Formula  Symmetry  System  Theory  EA [eV]
KNaCdSnS4  I-4  (100) surface, 17.4 Å film  PBEsol  4.18
BaCF  C2/m  (010) surface, 6.5 Å thin film  r2SCAN  0.65
AuLiP2  C2/m  (010) surface, 4.8 Å thin film  r2SCAN  3.34
Zn3MgSe3Te  R3m  (11-20) surface, 4.1 Å thin film  HISS+SOC  2.89